Simulation summary

[CAM-B3LYP] As₄In₂MgSn (P1) (remark: doubtful: it includes the strain energy of another functional's geometry): energy relative to the I-42m order = 8.645 meV/atom
[AM05] LiO₄ScZn₂ (Aem2) (remark: doubtful: it includes the strain energy of another functional's geometry): energy relative to the I-42m order = 12.01 meV/atom